rhombohedral KYO$_{2}$ [R-3m, no. 166]
functional: hybrid DFT (HSE06)
computed least direct gap: 5.81 eV

tetragonal Ag$_{2}$BeSnS$_{4}$ [I-42m, no. 121]
functional: hybrid DFT (HSE06)
computed least direct gap: 1.45 eV